[r2SCAN+rVV10] Mg3CdTe4 (P-4m2): volume = 34 A^3/atom
[DFT (r2SCAN)] monoclinic Ba24Sc23GaO60 (Pm): calculated E_g = 3.1 eV
[DFT (r2SCAN)] rhombohedral BaCu2Ga (R-3m), (11-26) face: surface formation energy = 0.8 J/m^2
[DFT (r2SCAN)] Si2Se (Pmmn): bulk modulus = 32 GPa
[DD-RSH-CAM with spin-orbit coupling] α-cristobalite GeO2 (P41212): offset of the lowest direct gap above the band gap calculated with DD-RSH-CAM = 0.00 eV
[DFT (r2SCAN)] trigonal Co2GaGe2 (P-3m1): shear modulus G = 65 GPa, E = 171 GPa
[r2SCAN+rVV10] monoclinic BiFeO (P2/c): magnetic moment = 0.0 μ_B/atom
[DFT (r2SCAN)] hexagonal Zr5NiSb3 (P63/mcm): ρ = 7.85 g cm⁻³, energy relative to competing phases = -38 meV/atom, atomisation energy per atom = 5.31 eV per atom, DOS(E_F) = 0.68 per eV per atom
[r2SCAN+rVV10] Tl2BaSe2 (R-3m): ρ = 7.02 g cm⁻³, energy relative to competing phases = 7 meV/atom, atomisation energy per atom = 3.68 eV per atom
[DFT (r2SCAN)] tetragonal Hf4NiIr (I422), (332) face: work function = 4.0 eV
[DFT (r2SCAN)] D022 HfAl3 (I4/mmm), (213) face: surface formation energy = 1.8 J/m^2
[DFT (r2SCAN)] monoclinic KNdW2O8 (C2/m), neutral W monovacancy, W-rich limit: energy of formation = 13.3 eV